In4GaP2Sb3 (Cm)
functional: LDA
highest phonon frequency at q = 0 for the cell used in the calculation: 324.0 1/cm
energy of mixing ΔE_mix (reference states: In₅P₂Sb₃ and Ga₅P₂Sb₃, both in space group Imm2): 18.04 meV atom⁻¹